First-principles data

## VSn2PtS8 (vanadium tin platinum sulfide) in P-3m1, no. 164, ferromagnetic order
rev-vdW-DF2 results
largest local magnetic moment (spin contribution): 1.176 μB

## Ba-Pt-Ni compound Ba2PtNi3 in R-3m, no. 166
HSE06 results
elastic stiffness c33: 130.2 GPa
elastic stiffness c44: 24.60 GPa
Poisson's ratio ν_H in the Hill approximation: 0.356
longitudinal acoustic velocity (polycrystalline average): 3.490 km s⁻¹
shear sound speed (polycrystalline): 1.649 km s⁻¹
θ_D^el: 208.4 K

## Bi3AsS2Te4 in R3m, no. 160
OFR2 results
theoretical band gap: 0.36 eV

## Lu2Br5 (lutetium bromide) in P2_1/m, no. 11, +3% [010] uniaxial strain
HSE06+D3(BJ) results
remark: doubtful: the average over energy may be far from the value at the Fermi level itself, and can even change the other way
density of electronic states g(E) within roughly 0.4 eV on either side of the Fermi level: 0.352 states/eV per atom

## InGa2Al2P5 in C222
TM results
electron effective mass: 0.36 m₀

## scheelite-type barium tungstate, [001]–[110] shear strain: +6.75%
optB88-vdW results
remark: doubtful
harmonic average of the effective mass of holes over crystal directions: 3.166 m₀

## Sc4BiSe3 (scandium bismuth selenide) in Pmmm, no. 47
r²SCAN results
mean atomic volume: 22.2 Å^3/atom

## Au5AgSb (gold silver antimonide) in P4/mmm, no. 123, -4.5% (100) biaxial strain
HSE06 results
theoretical band gap: 0.00 eV

## FeB (iron monoboride) in Cmcm, no. 63, spin spiral, turn angle 120°
LDA results
magnetization M: 0.00 Bohr magnetons per atom
experiment: FeB (Pnma): saturation moment per atom = 0.56 μB (extrapolated to 0 K)

## CoCr2SnO6 in R3, on the lattice of MnCr2SnO6
HSE06 results
theoretical band gap: 3.72 eV

## InAl2AsSb2 in Cm
PET-OMat-S (machine-learned potential) results
bulk modulus B_0: 49 GPa

## Rb2PdH6 (rubidium palladium hydride) in Fm-3m, no. 225
WC results
mean atomic volume: 16.9 Å^3/atom